Computed values

[r2SCAN] an O vacancy with added F near the interface of monoclinic HfO2(001) on amorphous SiO2, 6.2 Å into the amorphous SiO2 from interface 1 (remark: one site in one model; includes a wider rearrangement of the stack; not checked against measurements): binding energy (positive if bound) relative to interstitial F 4.7 Å into the amorphous SiO2 (Fermi level at the VBM of monoclinic HfO2) = 4.21 eV